Simulation summary

* cubic CaTiO₃ (Pm-3m): PET-OMat-S (machine-learned potential) minimum optical phonon frequency ω_min at the Γ point (imaginary modes negative) -144.8 cm⁻¹
* TaWS₄ (P-6m2): LDA minimum optical phonon frequency ω_min at the Γ point (imaginary modes negative) 31.62 cm⁻¹
* tetradymite-type Sb₂SeTe₂, +2% biaxial strain parallel to (0001): LDA minimum optical phonon frequency ω_min at the Γ point (imaginary modes negative) 50.35 cm⁻¹
* HfTi3C4 (P-43m): PET-OMAD-S (machine-learned potential) minimum optical phonon frequency ω_min at the Γ point (imaginary modes negative) 149.2 cm⁻¹
* CoAu₂Ag (Pmm2): EAM (force field) minimum optical phonon frequency ω_min at the Γ point (imaginary modes negative) 65.90 cm⁻¹
* PbCdCl4 (P4/mmm): PET-MAD-S 1.6 (machine-learned potential) minimum optical phonon frequency ω_min at the Γ point (imaginary modes negative) -86.63 cm⁻¹
* CdHgSSe (R3m), uniaxial [0001] strain of +0.8%: LDA minimum optical phonon frequency ω_min at the Γ point (imaginary modes negative) 28.45 cm⁻¹
* Y₂Si₃P₄O₃ (P-42₁m): SevenNet-0 (machine-learned potential) minimum optical phonon frequency ω_min at the Γ point (imaginary modes negative) 67.28 cm⁻¹
* ordered In₀.₅Ga₀.₅Sb (P3m1), -1% biaxial strain parallel to (0001): PBEsol minimum optical phonon frequency ω_min at the Γ point (imaginary modes negative) 29.20 cm⁻¹
* ZrPt2NiGe4 (Pm): PET-OMat-S (machine-learned potential) minimum optical phonon frequency ω_min at the Γ point (imaginary modes negative) 55.09 cm⁻¹
* Cd₃ZnN (Pm-3m): PBE minimum optical phonon frequency ω_min at the Γ point (imaginary modes negative) -39.48 cm⁻¹
* Ca₃Al (Fm-3m): LDA minimum optical phonon frequency ω_min at the Γ point (imaginary modes negative) 125.3 cm⁻¹
* Ba2ScTaO6 (Pmm2): MACE-MPA-0 (machine-learned potential) minimum optical phonon frequency ω_min at the Γ point (imaginary modes negative) -91.05 cm⁻¹
* DyHf₂Zr (Pmm2): PET-OMat-S (machine-learned potential) minimum optical phonon frequency ω_min at the Γ point (imaginary modes negative) 75.07 cm⁻¹
* Cd2AsCl (P3m1), -2% uniaxial strain along [0001]: PBEsol minimum optical phonon frequency ω_min at the Γ point (imaginary modes negative) 28.55 cm⁻¹
* HgZnSeTe (P2): PBEsol minimum optical phonon frequency ω_min at the Γ point (imaginary modes negative) 21.46 cm⁻¹
* ordered Sn₀.₁₂₅Si₀.₃₇₅Ge₀.₅ (Amm2): GFN1-xTB (tight binding) minimum optical phonon frequency ω_min at the Γ point (imaginary modes negative) 35.11 cm⁻¹
* NaCl-type GaN, -4.5% equibiaxial strain in (001), other strain components zero: LDA minimum optical phonon frequency ω_min at the Γ point (imaginary modes negative) 167.8 cm⁻¹
* Zr₂SbN₂ (I4/mmm), pressure: 2 GPa: PET-OMat-S (machine-learned potential) minimum optical phonon frequency ω_min at the Γ point (imaginary modes negative) 50.63 cm⁻¹
* Zn₄TeSe₂S (P-42m): PET-OMat-S+D3(BJ) (machine-learned potential) minimum optical phonon frequency ω_min at the Γ point (imaginary modes negative) 60.82 cm⁻¹
* CaF2 (Fm-3m), +1% biaxial strain in the (001) plane: SevenNet-0+D3(BJ) (machine-learned potential) minimum optical phonon frequency ω_min at the Γ point (imaginary modes negative) 204.9 cm⁻¹
* wurtzite InSb (P6₃mc), +3.6% equibiaxial strain in (11-20), other strain components zero: PBE minimum optical phonon frequency ω_min at the Γ point (imaginary modes negative) 34.24 cm⁻¹
* rock salt AgBr, +0.5% biaxial strain parallel to (111): GFN1-xTB (tight binding) minimum optical phonon frequency ω_min at the Γ point (imaginary modes negative) 61.85 cm⁻¹
* Cu3N (Pm-3m): AM05 minimum optical phonon frequency ω_min at the Γ point (imaginary modes negative) 72.40 cm⁻¹
* SnO2 (C2221): PBEsol minimum optical phonon frequency ω_min at the Γ point (imaginary modes negative) -63.22 cm⁻¹, average high-frequency dielectric constant 3.012, directionally averaged long-wavelength refractive index 1.736; vs observed: SnO2 (P42/mnm): refractive index 1.997 (at 589 nm); SnO2 (rutile, P42/mnm): electronic permittivity 4
* NiCu3 (I4/mmm): MACE-MPA-0 (machine-learned potential) minimum optical phonon frequency ω_min at the Γ point (imaginary modes negative) 163.6 cm⁻¹
* ZnSnN₂ (P3m1): PBE minimum optical phonon frequency ω_min at the Γ point (imaginary modes negative) 90.87 cm⁻¹
* Rb₂ThF₆ (P-62m), in the K₂ThF₆ lattice: r2SCAN minimum optical phonon frequency ω_min at the Γ point (imaginary modes negative) 70.92 cm⁻¹, average high-frequency dielectric constant 2.397, directionally averaged long-wavelength refractive index 1.548, birefringence n_∥ − n_⊥ relative to the optic axis 0.029
* ordered Ge₀.₂₅Si₀.₇₅ (P3m1), pressure: 0.5 GPa: GFN1-xTB (tight binding) minimum optical phonon frequency ω_min at the Γ point (imaginary modes negative) 75.49 cm⁻¹
* Hf₃GeO₈ (P-43m): PBE minimum optical phonon frequency ω_min at the Γ point (imaginary modes negative) 99.43 cm⁻¹, average high-frequency dielectric constant 4.920, directionally averaged long-wavelength refractive index 2.218, birefringence n_∥ − n_⊥ relative to the optic axis 0.000
* InLiO (P4/mmm), pressure: 10 GPa: PET-MAD-S 1.6 (machine-learned potential) minimum optical phonon frequency ω_min at the Γ point (imaginary modes negative) 141.6 cm⁻¹
* LiInTe₂ (P3m1), +2.25% biaxial strain parallel to (0001): PET-MAD-S 1.6 (machine-learned potential) minimum optical phonon frequency ω_min at the Γ point (imaginary modes negative) 31.98 cm⁻¹